First-principles data

* In6Ga2PtO8 [#225], cobalt dopant on an indium site (Co_{In}), 1 in 12: r2SCAN meta-GGA a 9.979 angstrom, average of the 5 shortest interatomic distances from the doping site 2.207 angstrom, ΔV_atom/V_atom -1.504 %
* Pb2Sn2S3Se [R-3m]: DFT-LDA (remark: without LO-TO splitting) ω_max(Γ) 233 cm^-1
* Fe2NiP [#1], molybdenum dopant on an iron site (Mo_{Fe}) (next to 7 Fe, 3 Ni and 4 P), 1 in 16: vdW-DF2 electronic density of states near the Fermi level (within about 0.4 eV) 0.846 states/eV per atom, electron spin polarization in an energy window around E_F -20.98 %, total spin magnetic moment of the cell 28.11 Bohr magnetons, largest single-site spin moment (m_max) 2.237 Bohr magnetons
* HfCo2B2 [#139], phosphorus dopant on a boron site (P_{B}), 1 in 10: PBEsol+DMFT highest long-lived on-site d-electron moment in the paramagnetic (PM) phase 0.094 Bohr magnetons, largest equal-time local magnetic moment of any d shell 1.423 Bohr magnetons